Simulation summary

Calculations on Pd2CuNiIn4Bi2 [P3m1] (1 + 1 superlattice) with HSE06 yield a calculated band gap of 0.0 eV. Calculations on BaSrIn2Sn2H2 [No. 6] (m/n superlattice, m = 1, n = 1) with r2SCAN yield a calculated band gap of 0.6 eV. With sX-LDA, we obtain for AgAuO2 [P21/m] (2 + 2 superlattice) a calculated band gap of 0.6 eV. With LDA, we obtain for SnMoO4 [I41md] a calculated band gap of 0.0 eV.